Calculated properties

[transition-state theory on rev-vdW-DF2//r2SCAN+rVV10] a-SiO₂ (4.1 OH/nm²), reaction [CH3O3S]* + HfCp(NMe2)3 → NMe2* + [CH3O3S]Hf(C5H5)(NMe2)2 (HfCp(NMe2)3 = (cyclopentadienyl)tris(dimethylamido)hafnium) at a full inhibitor layer of methanesulfonic acid (bound by MeSO3H + OH* → CH3SO3* + H2O; 3.4 per nm²), less one molecule per cell,, 1.45 nm² cell, gas at 10 Pa (remark: not checked against measurements; one patch of a glass that a learned potential made; the slab has a lower form; with estimated vibrations): log k (base 10, k in s⁻¹) for the surface reaction from the adsorbed state at 250 °C = 0.0